First-principles data

formula; case; method; remark; vacuum level shift on adsorption [eV]; magnitude of the adsorbate's Hirshfeld spin moment [μB]
CF3 on mono-H-terminated Si(100)-(2×1), both dimer atoms carrying one H each; associative (non-dissociative) adsorption at 0.85 nm⁻²; r2SCAN+rVV10; "at best metastable, as a reacted form is lower in r2SCAN+rVV10; a bond of the surface opens"; 0.33; 0.05